Simulation summary

[r²SCAN+rVV10] amorphous Si40C44H60 (SiC:H, [H] = 42 at.%), reaction Si-H + H2O → Si-OH + H2 of one molecule with one Si-H bond, at one 1.49 Å bond picked for a low product, with the attacked Si bonded to 1 H and 3 C, and the leaving H to 1 Si, before the molecule comes (remark: the glass is a bond-switching model): atoms-in-molecules (AIM) charge on the Si undergoing attack = 2.74 e, Bader charge of the leaving hydrogen = -0.67 e
[r²SCAN+rVV10] low-k organosilicate glass (SiCOH) with a 2:3 CH3:Si ratio (Si27C18O45H54 supercell), reaction Si-O + HF → Si-F + H-O of one molecule with one Si-O bond, at one 1.64 Å bond picked for a low product, with the attacked Si bonded to 3 O and 1 C, and the leaving O to 2 Si at an angle of 134° to the bond, in the product (remark: the glass is a bond-switching model): atoms-in-molecules (AIM) charge on the Si undergoing attack = 3.15 e, Bader charge of the leaving oxygen = -1.47 e, Bader effective charge of the F atom originating from the molecule = -0.87 e, net Bader charge on the transferring H = 0.66 e
[r²SCAN+rVV10] organosilicate glass (SiCOH) with one methyl group to each Si (modelled as Si22C22O33H66), reaction Si-CH3 + HCl → Si-Cl + CH4 of one molecule with one Si-CH3 bond, at one 1.84 Å bond picked as typical, with the attacked Si bonded to 3 O and 1 C, and the leaving C to 3 H and 1 Si at angles of 110°, 111° and 112° to the bond, before the molecule comes (remark: the glass is a bond-switching model): atoms-in-molecules (AIM) charge on the Si undergoing attack = 3.17 e, Bader charge of the leaving carbon = -0.76 e
[r²SCAN+rVV10] a-SiOCN (11 at.% H, Si40O40N18C10H14 supercell), reaction Si-N + HF → Si-F + H-N of one molecule with one Si-N bond, at one 1.73 Å bond picked for a low transition state, with the attacked Si bonded to 2 O, 1 N and 1 C, and the leaving N to 3 Si at angles of 107° and 135° to the bond, before the molecule comes (remark: the glass is a bond-switching model): atoms-in-molecules (AIM) charge on the Si undergoing attack = 3.07 e, Bader charge of the leaving nitrogen = -2.31 e
[r²SCAN+rVV10] hydrogenated amorphous silicon carbonitride (SiCN:H) with 39% H (modelled as Si36N22C28H54), reaction Si-CH3 + H2S → Si-SH + CH4 of one molecule with one Si-CH3 bond, at one 1.87 Å bond picked as typical, with the attacked Si bonded to 1 H and 3 C, and the leaving C to 3 H and 1 Si at angles of 105°, 113° and 114° to the bond, with the molecule beside it, before it reacts (remark: the glass is a bond-switching model): atoms-in-molecules (AIM) charge on the Si undergoing attack = 2.74 e, Bader charge of the leaving carbon = -0.70 e, Bader effective charge of the S atom originating from the molecule = 0.00 e, net Bader charge on the transferring H = -0.06 e
[r²SCAN+rVV10] amorphous SiOₓ with x = 1.5 (modelled as Si44O66), reaction Si-O + H2O → Si-OH + H-O of one molecule with one Si-O bond, at one 1.64 Å bond picked as typical, with the attacked Si bonded to 4 O, and the leaving O to 2 Si at an angle of 124° to the bond, at the transition state (remark: the glass is a bond-switching model; the highest of 2 saddles; a higher saddle may lie on the way): atoms-in-molecules (AIM) charge on the Si undergoing attack = 3.26 e, Bader charge of the leaving oxygen = -1.56 e, Bader effective charge of the O atom originating from the molecule = -1.37 e, net Bader charge on the transferring H = 0.66 e
[r²SCAN+rVV10] non-crystalline Hf2Si2O5N2, reaction Si-N + NH3 → Si-NH2 + H-N of one molecule with one Si-N bond, at one 1.7 Å bond picked as typical, with the attacked Si bonded to 2 O and 2 N, and the leaving N to 3 Si at angles of 122° and 123° to the bond, in the product (remark: a learned potential made the glass; other bonds change too; the attacked bond doesn't fully break): atoms-in-molecules (AIM) charge on the Si undergoing attack = 3.14 e, Bader charge of the leaving nitrogen = -2.04 e, Bader effective charge of the N atom originating from the molecule = -1.54 e, net Bader charge on the transferring H = 0.48 e
[r²SCAN+rVV10] FSG (SiOF) with 7 at.% F (modeled as Si36F8O68), reaction Si-O + HF → Si-F + H-O of one molecule with one Si-O bond, post-reaction structure for a 1.62 Å scissile bond chosen as representative, where the attacked silicon had 4 O ligands and the leaving oxygen bound 2 Si at 150° to the bond (remark: the glass is a bond-switching model): atoms-in-molecules (AIM) charge on the Si undergoing attack = 3.29 e, Bader charge of the leaving oxygen = -1.45 e, Bader effective charge of the F atom originating from the molecule = -0.85 e, net Bader charge on the transferring H = 0.65 e
[r²SCAN+rVV10] Si32P4O74 model of phosphosilicate glass with one phosphorus atom per eight silicon atoms, reaction Si-O + H2 → Si-H + H-O of one molecule with one Si-O bond, encounter complex before reaction at one typical 1.62 Å bond, first shell of attacked Si: 4 O, of departing O: 2 Si, angle at O 137° (remark: the glass is a bond-switching model): atoms-in-molecules (AIM) charge on the Si undergoing attack = 3.26 e, Bader charge of the leaving oxygen = -1.63 e, atoms-in-molecules (AIM) net charge of the molecule's attacking hydrogen = -0.06 e, net Bader charge on the transferring H = 0.07 e
[r²SCAN+rVV10] BSG (Si30B8O72, B:Si = 4:15), reaction Si-O + H2O → Si-OH + H-O of one molecule with one Si-O bond, at one 1.63 Å bond picked for a low transition state and for a low product, with the attacked Si bonded to 4 O, and the leaving O to 1 B and 1 Si at an angle of 137° to the bond, at the transition state (remark: the glass is a bond-switching model): atoms-in-molecules (AIM) charge on the Si undergoing attack = 3.26 e, Bader charge of the leaving oxygen = -1.55 e, Bader effective charge of the O atom originating from the molecule = -1.41 e, net Bader charge on the transferring H = 0.66 e
[r²SCAN+rVV10] a-SiCN:H (21 at.% H, Si46N32C26H28), reaction Si-H + HF → Si-F + H2 of one molecule with one Si-H bond, at one 1.49 Å bond picked for a low transition state, with the attacked Si bonded to 1 H, 1 N and 2 C, and the leaving H to 1 Si, with the molecule beside it, before it reacts (remark: the glass is a bond-switching model; other bonds change too): atoms-in-molecules (AIM) charge on the Si undergoing attack = 2.85 e, Bader charge of the leaving hydrogen = -0.64 e, Bader effective charge of the F atom originating from the molecule = -0.78 e, net Bader charge on the transferring H = 0.64 e
[r²SCAN+rVV10] non-crystalline SiO2, reaction Si-O + CH3OH → Si-OCH3 + H-O of one molecule with one Si-O bond, post-reaction structure for a 1.62 Å scissile bond chosen as representative, where the attacked silicon had 4 O ligands and the leaving oxygen bound 2 Si at 142° to the bond (remark: a learned potential made the glass): atoms-in-molecules (AIM) charge on the Si undergoing attack = 3.24 e, Bader charge of the leaving oxygen = -1.48 e, Bader effective charge of the O atom originating from the molecule = -1.41 e, net Bader charge on the transferring H = 0.66 e
[r²SCAN+rVV10] hydrogenated silicon nitride glass (SiN:H, H atomic fraction 20%) represented by Si44N62H26, reaction Si-H + CH3OH → Si-OCH3 + H2 of one molecule with one Si-H bond, at one 1.47 Å bond picked for a low transition state, with the attacked Si bonded to 1 H and 3 N, and the leaving H to 1 Si, with the molecule beside it, before it reacts (remark: the glass is a bond-switching model): atoms-in-molecules (AIM) charge on the Si undergoing attack = 2.96 e, Bader charge of the leaving hydrogen = -0.66 e, Bader effective charge of the O atom originating from the molecule = -1.21 e, net Bader charge on the transferring H = 0.62 e
[r²SCAN+rVV10] hydrogenated silicon-rich silicon nitride (SRN, a-SiN:H, H atomic fraction 13%) represented by Si52N56H16, reaction Si-Si + H2O → Si-OH + H-Si of one molecule with one Si-Si bond, at one 2.58 Å bond picked as typical, with the attacked Si bonded to 3 N and 1 Si, and the leaving Si to 3 N and 1 Si at angles of 100°, 117° and 123° to the bond, at the transition state (remark: the glass is a bond-switching model; other bonds change too; the highest of 2 saddles): atoms-in-molecules (AIM) charge on the Si undergoing attack = 2.71 e, Bader charge of the leaving silicon = 2.47 e, Bader effective charge of the O atom originating from the molecule = -1.35 e, net Bader charge on the transferring H = -0.07 e
[r²SCAN+rVV10] amorphous Si4O5N2, reaction Si-N + NH3 → Si-NH2 + H-N of one molecule with one Si-N bond, at one 1.76 Å bond picked as typical, with the attacked Si bonded to 3 O and 1 N, and the leaving N to 3 Si at angles of 111° and 119° to the bond, before the molecule comes (remark: a learned potential made the glass): atoms-in-molecules (AIM) charge on the Si undergoing attack = 3.22 e, Bader charge of the leaving nitrogen = -2.31 e
[r²SCAN+rVV10] a-SiBCN (8 at.% H, Si28B24N54C8H10 supercell), reaction Si-N + HF → Si-F + H-N of one molecule with one Si-N bond, at one 1.83 Å bond picked for a low product, with the attacked Si bonded to 3 N and 1 C, and the leaving N to 1 B and 2 Si at angles of 97° and 127° to the bond, before the molecule comes (remark: the glass is a bond-switching model): atoms-in-molecules (AIM) charge on the Si undergoing attack = 2.99 e, Bader charge of the leaving nitrogen = -2.28 e